Calculations on tetragonal La8AgAuAl2 (space group No. 139) with revTPSS (remark: doubtful: it includes the strain energy of another functional's geometry) yield a formation energy of -0.24 eV per atom.

Calculations on hexagonal tricopper nitride (space group No. 182) with r2SCAN meta-GGA yield a theoretical band gap of 0.00 eV. Experimentally, Cu3N (phase not stated) has an optical gap of 1.48 eV (powder, direct gap, Cu second phase present).

Calculations on C15 TaV2 (space group No. 227) with GGA-PBEsol yield a density of states within about 0.4 eV of the Fermi level of 1.312 states/eV per atom.

With optB88-vdW, we obtain for VTa2W3 (space group P4/mmm) (remark: doubtful: it includes the strain energy of another functional's geometry) a formation energy of -0.07 eV per atom.

With PET-OMAD-S (machine-learned potential), we obtain for triclinic MgInAlSeS3 (space group No. 1) a transverse speed of sound in a polycrystal of 2.254 km/s and an elastic Debye temperature of 258.6 K.

With GGA-PBEsol, we obtain for monoclinic Ta3W5N8 (space group No. 12) a density of states within about 0.4 eV of the Fermi level of 0.386 states/eV per atom, a shear modulus (Hill average) of 201.3 GPa, a Young's modulus (Hill average) of 515.1 GPa, a highest zone-centre vibration of the computed cell of 625.0 cm⁻¹, a Poisson's ratio (Hill average) of 0.280 and a longitudinal speed of sound in a polycrystal of 6.397 km/s.

Calculations on orthorhombic SnGe4Si (space group No. 44) (at 4.5 GPa) with GGA-PBEsol yield a lowest optical phonon at the zone centre (negative if imaginary) of 49.56 cm⁻¹.

Calculations on Cd3HgSe4 (space group R3m) with Stillinger-Weber (force field) (remark: without LO-TO splitting) yield a highest zone-center phonon of 257 cm⁻¹.

With HSE06 hybrid DFT, we obtain for orthorhombic Rh3AsP (space group No. 24) (+2.4% biaxial strain in the (100) plane) a theoretical band gap of 0.00 eV.

Calculations on hexagonal Sc4B2SbTe (space group No. 187) with HSE06 hybrid DFT (remark: doubtful: it includes the strain energy of another functional's geometry) yield a formation energy of -0.60 eV per atom.

Calculations on rhombohedral KGaC2O6 (space group No. 148) with GGA-PBEsol yield an elastic constant C33 of 61.29 GPa, an elastic constant C44 of 20.33 GPa, a Poisson's ratio (Hill average) of 0.278, a longitudinal speed of sound in a polycrystal of 5.738 km/s, a transverse speed of sound in a polycrystal of 3.182 km/s and an elastic Debye temperature of 462.4 K.

Calculations on monoclinic Cu2ZnSiO4 (space group No. 12) with HSE06 hybrid DFT yield a formation energy of -1.54 eV per atom.

Calculations on rhombohedral Na2LaTlI6 (space group No. 146) (at 1 GPa) with HSE06 hybrid DFT yield a theoretical band gap of 3.77 eV.

Calculations on rhombohedral In5Al3As8 (space group No. 160) with HSEsol+SOC yield a theoretical smallest direct gap of 0.865 eV.

Calculations on tetragonal Ru3CuSi2 (space group No. 123) with HSE06 hybrid DFT yield a density of states within about 0.2 eV of the Fermi level of 0.566 states/eV per atom.

Calculations on monoclinic CsK3Au2P2 (space group No. 6) with GGA-PBEsol yield an electron effective mass of 0.33 electron masses.

Calculations on monoclinic In3GaSe3S (space group No. 8) (+0.5% uniaxial strain along [001]) with SevenNet-0+D3(BJ) (machine-learned potential) yield a lowest optical phonon at the zone centre (negative if imaginary) of 31.59 cm⁻¹.

Calculations on monoclinic Mg3Zn3Te5Se (space group No. 8) with rVV10 (remark: without LO-TO splitting) yield a highest zone-center phonon of 268 cm⁻¹.

Calculations on B2 CoGa (+4.5% shear strain between [001] and [110]) with AM05 yield a theoretical band gap of 0.00 eV.

With GGA-PBEsol, we obtain for tetragonal Co4NiAu (space group No. 123) an elastic constant C13 of 175.3 GPa, an elastic constant C33 of 267.1 GPa, an elastic constant C44 of 113.4 GPa, a largest spin moment on one atom of 1.705 μB, a Poisson's ratio (Hill average) of 0.315 and a longitudinal speed of sound in a polycrystal of 5.368 km/s.

With r2SCAN meta-GGA, we obtain for orthorhombic VMoN (space group No. 74) a volume of 11.2 Å³ per atom.

Calculations on YSc2In3S6 (space group C2/m) (on the lattice of YSc2In3Se6) with r2SCAN meta-GGA yield a mean distance to the nearest neighbour of 2.828 Å and a mean distance from the S site to its 6 nearest neighbours of 3.025 Å.

Calculations on Ga7PSb6 (space group I-4m2) (on the lattice of Al7PSb6) with DFT-LDA yield a theoretical band gap of 0.00 eV.

Calculations on tetragonal Fe2Mn5CoAl4 (space group No. 107) with r²SCAN+rVV10 yield a formation energy of -0.23 eV per atom.